First-principles data

When atomic O on Cp-precovered Ru(10-15) (1.8 Cp/nm²) (slab cell with a surface area of 1.69 nm²) is calculated with RPBE//rev-vdW-DF2 (remark: the same calculation in rev-vdW-DF2 missed its lab check on clean surfaces), the formation energy ΔE_f with respect to gaseous H2O and H2 is -0.55 eV.
We ran HSE06 on r2SCAN geometries on an In atom (neighbours O at 2.10, 2.19, 2.20, 2.21 and 2.28 Å; H at 2.01 Å; nearest metal Zn at 3.17 Å; 2.01 Å from the defect) at an O vacancy holding one H (charge 0; as H on metal; the missing O was bonded to 3 In and 1 Zn; nearest metals In at 2.0 Å, In at 2.1 Å, In at 2.4 Å, Zn at 2.5 Å and Zn at 3.5 Å) in amorphous In-Ga-Zn oxide (In:Ga:Zn = 2:1:1) (remark: a learned potential made the glass; it may ionize in a larger cell; this form is never the stable one in HSE06) and found that its integrated s spin density within the atom's PAW sphere is 0.026 electrons, its p component of the local spin magnetization in the PAW sphere is 0.021 electrons and its d-orbital spin population in the atom's PAW sphere is 0.008 electrons.
We ran PBEsol on r2SCAN+rVV10 geometries on a shorted capacitor of polar (Pca21) ZrO2 (001) between Ti-ended TiN(111) electrodes (8 cation planes thick, rock-salt TiN strained to fit the film, abrupt single-domain model, polarization counted from cubic fluorite, with 1/2 O removed and 1/2 N added for each outermost cation at its top interface, polarized toward the top interface) (remark: not checked against measurements; a band edge is near the Fermi level in r2SCAN+rVV10, so carriers may spill into the film; electrons in the film probably pin an interface's barrier; a band edge is near the Fermi level in r2SCAN+rVV10, so carriers may spill into the film in the reference capacitor; electrons in the film probably pin an interface's barrier in the reference capacitor) and found that its n-type Schottky barrier shift at the top interface with respect to the stoichiometric case is -0.06 eV.
We ran r2SCAN+rVV10 on rev-vdW-DF2 geometries on an ordered monolayer of the carboxylic acid C11H5F17O2 (R-COOH → RCOO* + ½ H2, R = 1H,1H,2H,2H-perfluorodecyl) on Rh(111) (clean surface) (surface density 2.68 molecules per nm², 1 in each cell) (remark: not checked against measurements) and found that its reaction energy per molecule relative to the uncoated surface and gas-phase molecules (negative = favorable) is -1.90 eV and its work function Φ of the uncoated substrate is 5.24 eV.